Calculated properties

According to G0W0@ωB97X-D3(BJ)//ωB97X-D3(BJ), gaseous SiCl3(NHMe) (name: trichloro(methylamino)silane) (remark: not checked against measurements) has an EB of occupied level 11 (numbered from the HOMO, degenerate levels grouped) of 22.6 eV, an EB of occupied level 12 (numbered from the HOMO, degenerate levels grouped) of 25.3 eV, an EB of occupied level 13 (numbered from the HOMO, degenerate levels grouped) of 26.3 eV and an EB of occupied level 14 (numbered from the HOMO, degenerate levels grouped) of 28.2 eV.

According to G0W0@ωB97X-D3(BJ)//ωB97X-D3(BJ), gaseous BH2(tBu) (name: (tert-butyl)borane) (remark: not checked against measurements) has an EB of occupied level 11 (numbered from the HOMO, degenerate levels grouped) of 22.4 eV and an EB of occupied level 12 (numbered from the HOMO, degenerate levels grouped) of 25.5 eV.